{"formula": "ordered AcLuTe2.5S0.5", "sg": "Cm", "case": "-1.6% biaxial strain in the (010) plane", "xc": "r2SCAN", "remark": "without LO-TO splitting", "maximum zone-center phonon frequency (no LO-TO splitting) [cm-1]": 214}
{"formula": "Ba4Pt2ZnCuSb4", "sg": "Imm2", "case": "-2% uniaxial strain along [001]", "xc": "PBEsol", "remark": "without LO-TO splitting", "maximum zone-center phonon frequency (no LO-TO splitting) [cm-1]": 195}
{"formula": "Al4PN2Sb", "sg": "P-4m2", "xc": "MACE-MPA-0 (machine-learned potential)", "remark": "without LO-TO splitting", "maximum zone-center phonon frequency (no LO-TO splitting) [cm-1]": 526}
{"formula": "YSbV2O8", "sg": "I-4m2", "xc": "LDA", "remark": "without LO-TO splitting", "maximum zone-center phonon frequency (no LO-TO splitting) [cm-1]": 905}